DFT results

| Formula | Case | Method | Remark | Result |
|---|---|---|---|---|
| bare rutile TiO2(110) | ordered monolayer of the carboxylic acid C9H18O2 (R-COOH → RCOO* + H*, R = octyl, H* on a surface anion), 5.23 molecules per nm², 2 per cell | optB88-vdW on rev-vdW-DF2 geometries | not checked against measurements; sensitive to the slab's thickness; not every molecule is bonded to the surface; protons moved, so the layer isn't quite the equation's product | reaction energy per molecule (from the uncoated surface and the gas, negative if favourable) -2.32 eV |
| In-Zn-O in the amorphous phase (In:Zn at. ratio 2:1) | O atom (bonded to 3 In and 1 Zn; 3.91 Å from the defect) at an O vacancy (charge 0; the missing O was bonded to 4 In; nearest metals In at 1.4 Å, In at 2.0 Å, In at 2.4 Å, In at 2.8 Å and Zn at 3.7 Å) | LAK on r2SCAN geometries | such values missed their lab check; a learned potential made the glass; the sign means little, as η is near 1 | quadrupole coupling C_Q of ¹⁷O -3.07 MHz |
| reaction Rh(acac)(CO)2(g) + 9/2 chd(g) → Rh(s) + 9/2 C6H6(g) + 4 CO(g) + 2 H2(g) + 3 CH4(g) | acac: acetylacetonate, chd: 1,3-cyclohexadiene | ωB97M(2) with measured sublimation enthalpies | the same calculation in ωB97M-V missed its lab check | reaction enthalpy at 298 K -1.24 eV |
| In-Ga-Zn oxide (amorphous, 2:1:3 metal atomic ratio) | O atom (bonded to 1 In and 4 Zn; 2.83 Å from the defect) at interstitial H (charge -1; as H on metal; nearest metals Zn at 1.7 Å, Zn at 1.9 Å, Zn at 2.5 Å, Zn at 2.8 Å and Zn at 3.1 Å) | r²SCAN | not checked against measurements; a learned potential made the glass; usually not the lowest form at this charge; includes a lasting rearrangement of the glass; without the cell's charged background, about 0.2 eV higher per unit of positive charge; with the core hole its sign may differ | initial-state O 1s binding-energy shift (relative to its element's mean in the defect-free film) 0.55 eV; initial-state O 1s binding-energy shift (relative to the same atom without the defect) -0.22 eV |